First-principles data

| formula | symmetry | theory | result |
|---|---|---|---|
| LuICl2 | C2/m | r2SCAN+rVV10 | electron mass within layers 0.84 m_e; electron density of states mass 0.94 m_e; effective density of conduction states at 300 K 2.3e+19 per cm³; distance to the next conduction band 0.37 eV; hole mass 6.9 m_e; hole mass within layers 14 m_e |
| Ti2Ru3Sb2 | R3m | r2SCAN meta-GGA | volume 17 Å³/atom |
| Ba4InSn3 | Pmm2 | r2SCAN meta-GGA | states at the Fermi level per eV per atom of its element (Ba 5d) 0.39; states at the Fermi level per eV per atom of its element (In 5s) 0.015; states at the Fermi level per eV per atom of its element (In 5p) 0.98; states at the Fermi level per eV per atom of its element (Sn 5s) 0.009; states at the Fermi level per eV per atom of its element (Sn 5p) 0.18 |
| HfZrP | Pnma | r2SCAN meta-GGA | plasma frequency 3.02 eV; rms Fermi velocity 3.29 ×10⁵ m/s; resistivity times mean free path 18.6 ×10⁻¹⁶ Ω m²; lowest plasma frequency 2.24 eV; highest plasma frequency 3.85 eV; resistivity times mean free path along best axis 11.7 ×10⁻¹⁶ Ω m² |